Simulation summary

r2SCAN predicts that AlIrMn2 in #216 has a magnetic moment of 2.0 Bohr magnetons per atom. PBEsol predicts that Co4Fe6NiPd in #99 has a bulk elastic modulus of 211 GPa. LDA predicts that rhombohedral nickel subselenide in #155 (remark: doubtful: it includes the strain energy of another functional's geometry) has a ΔHf of -0.3 eV per atom. In the lab, Ni3Se2 (R32) shows a formation enthalpy of -179.5 kJ/mol (298.15 K, direct reaction calorimetry). mBEEF predicts that PdAg4Zn5 in P4/mmm (remark: doubtful: it includes the strain energy of another functional's geometry) has a ΔHf of -0.1 eV per atom. r2SCAN predicts that YbCu2 in P63/mmc (remark: doubtful: the average over energy may be far from the value at the Fermi level itself, and can even change the other way) has a mean density of states in a window of roughly ±0.4 eV centred on EF of 2.748 states/eV per atom. HSE06 gives lutetium incorporated on the scandium sublattice (LuSc) in AlIn2O6Sc in #12 (1 in every 4 substituted) a lattice parameter along the a axis of 9.304 Å, a b-axis lattice constant of 5.480 Å, a c lattice constant of 5.182 Å, a mean dopant–neighbour distance over the 6 closest atoms of 2.182 Å and a change in cell volume per atom of 1.614 %. HSE06 predicts that a neutral silver vacancy (VAg) (next to 6 Ag and 6 Cu) in Ag7Cu2 in #148 (36-atom simulation cell) (remark: doubtful) has a mean density of states in a window of roughly ±0.4 eV centred on EF of 0.209 states/eV per atom. PBEsol predicts that a neutral aluminum vacancy (VAl) (site 4 of 4) in Al6As5Sb in #146 (48-atom cell, chemical potentials of the pure elements) has a formation energy of 3.9 eV. r2SCAN+D3(BJ) predicts that a neutral phosphorus-on-arsenic antisite defect (PAs) (next to 3 Ga and 1 In) in As2Ga2InP in #8 (36-atom cell, chemical potentials of the pure elements) (remark: doubtful: it includes the strain energy of another functional's geometry) has a formation energy of 0.0 eV. r2SCAN0 gives selenium incorporated on the lead sublattice (SePb) in galena (lead sulphide) in #225 (1 in every 16 substituted) (remark: doubtful) a theoretical largest Eg near the Fermi energy of 1.513 eV and a theoretical HOMO-LUMO gap of 1.513 eV. Experimentally, undoped PbS (Fm-3m) has a band gap of 0.41 eV (direct). HSE06 gives a neutral strontium vacancy (VSr) in CaIr2Si2Sr in #99 (24-atom cell, chemical potentials of the pure elements) (remark: doubtful: it includes the strain energy of another functional's geometry) a formation energy of 2.4 eV. r2SCAN gives a (110)-oriented surface of Co2Fe3 in #123 (4.0-Å-thick slab) a ⟨dNN⟩ of 2.357 Å, a film thickness measured between the outermost atomic centers of 2.015 Å and a minimum interatomic distance of 2.331 Å.